Simulation summary

When Zr4GaSiC2 (P-6m2) is calculated with GGA-PBEsol, the V/N is 16.2 Å3/atom.
We ran r²SCAN on Bi2In6PSb3 (Cm) (+3% uniaxial strain along [001]) and found that its V/N is 35.0 Å3/atom.
When Ir2RhS8 (P-1) is calculated with GGA-PBEsol, the V/N is 16.2 Å3/atom.
When Zr3Pt2Ni (P21/m) is calculated with HSE, the V/N is 18.2 Å3/atom.